DFT results

At the BEEF-vdW on rev-vdW-DF2 geometries level, an ordered monolayer of the thiol C6H5F9S (R-SH → RS* + H*, R = 1H,1H,2H,2H-perfluorohexyl, H* on a surface anion) on bare AlN(10-10) (2.16 molecules per nm², 1 per cell) (remark: this kind of calculation missed its lab check; such changes were mostly too negative) shows a change in work function after coating, taken as the vacuum-level step with band bending neglected of -0.13 eV. At the BEEF-vdW on rev-vdW-DF2 geometries level, an ordered monolayer of the phosphonic acid C8H19O3P (R-PO(OH)2 → RPO3H* + ½ H2, R = octyl) on clean Rh(111) single-crystal surface (4.6 × 10¹⁴ molecules/cm², 2 per cell) (remark: this kind of calculation missed its lab check; such changes were mostly too negative) shows a change in work function after coating (Δφ) of -1.35 eV. At the r2SCAN+rVV10 on rev-vdW-DF2 geometries level, an ordered monolayer of the phosphonic acid C6H6F9O3P (R-PO(OH)2 → RPO3H* + ½ H2, R = 1H,1H,2H,2H-perfluorohexyl) on pristine (110) face of RuAl (3.19 × 10¹⁴ molecules/cm², 2 per cell) (remark: this kind of calculation missed its lab check; r2SCAN+rVV10's magnetism here may be an artefact; such changes were mostly too negative) shows a change in work function after coating (Δφ) of -0.21 eV. At the r2SCAN+rVV10 on rev-vdW-DF2 geometries level, an ordered monolayer of the alcohol C18H38O (R-OH → RO* + ½ H2, R = octadecyl) on pristine (100) face of TiN (3.2 × 10¹⁴ molecules/cm², 2 per cell) (remark: this kind of calculation missed its lab check; such changes were mostly too negative) shows a change in work function after coating (Δφ) of 0.36 eV. According to rev-vdW-DF2, an ordered monolayer of the phosphonic acid C8H19O3P (R-PO(OH)2 → RPO3* + H2, R = octyl) on clean Ta(110) single-crystal surface (4.35 × 10¹⁴ molecules/cm², 1 per cell) (remark: this kind of calculation missed its lab check; such changes were mostly too negative) has a change in work function after coating (Δφ) of -2.18 eV.